Simulation summary

Task: estimate the DD-PBE0 on HSE06 geometries result for Al on Hf's site next to La on Hf's site in monoclinic HfO2 in P21/c (charge -1, spin 1/2, about C1 symmetry, nucleus: La with 8 O at 2.23 to 3.26 Å, part of the defect, 2.47 Å from the atom with the most spin) (remark: this charge is never the stable one; the isotropic part lacks core polarization).
Answer: isotropic hyperfine constant a_iso of ¹³⁹La 86.4 MHz and b(¹³⁹La) (A∥ = a_iso + 2b) 20.7 MHz

Q: What does HSE06 give for a defect pair of a strontium substitutional on lanthanum and an yttrium substitutional on lanthanum (Sr_La–Y_La) in hexagonal La2O3 (charge 0, spin 1/2, about C1 symmetry, nucleus: La with 7 O at 2.32 to 2.85 Å, 2.85 Å from the atom with the most spin) (remark: a lower, rearranged state exists; the isotropic part lacks core polarization)?
A: The isotropic hyperfine constant a_iso of ¹³⁹La is -1.48 MHz and the b(¹³⁹La) (A∥ = a_iso + 2b) is 10.7 MHz.

Q: What does HSE06 give for a defect pair of a lanthanum substitutional on zirconium and a scandium substitutional on hafnium (La_Zr–Sc_Hf) in HfZrO4 in Pc (polar orthorhombic phase, Hf and Zr in alternate (001) planes, charge -1, spin 1/2, about C1 symmetry, nucleus: La with 8 O at 2.30 to 2.93 Å, part of the defect, 2.31 Å from the atom with the most spin) (remark: this charge is never the stable one; the isotropic part lacks core polarization)?
A: The isotropic hyperfine constant a_iso of ¹³⁹La is 137 MHz and the b(¹³⁹La) (A∥ = a_iso + 2b) is 48.4 MHz.

Q: What does PBEsol on HSE06 geometries give for a defect pair of a lanthanum substitutional on aluminum and an oxygen vacancy defect (La_Al–v_O) in α-Al2O3 (charge +1, spin 1/2, about C1 symmetry, nucleus: La with 10 O at 2.15 to 3.00 Å, part of the defect, 2.99 Å from the atom with the most spin) (remark: the isotropic part lacks core polarization)?
A: The isotropic hyperfine constant a_iso of ¹³⁹La is 511 MHz and the b(¹³⁹La) (A∥ = a_iso + 2b) is 78.0 MHz.